Compound, Theory, Remark, Result
"W/Rh(2 ML)/Ir(111) (single adatom, pseudomorphic film)", PBEsol, the added element's arrangement is assumed, "adatom–Rh bond length (shortest) at the lowest-barrier diffusion transition state 2.23 Å; height above the topmost atom of the clean surface at the saddle point of the lowest-barrier hop 1.57 Å; Bader charge at the transition state for the most favourable hop 0.72 e; absolute value of the Hirshfeld-projected spin moment on the adatom, easiest-hop TS 0.00 Bohr magnetons"
single C adatom on the Rh(110) surface, PBEsol, -, "d(ad–Rh), shortest, most stable site 1.92 Å; adsorption height at the most stable site, measured from the clean surface's topmost atom 0.19 Å; Bader charge at the most stable site -0.43 e; adatom local spin magnetic moment, magnitude, by Hirshfeld analysis at the energetically most favourable site 0.00 Bohr magnetons"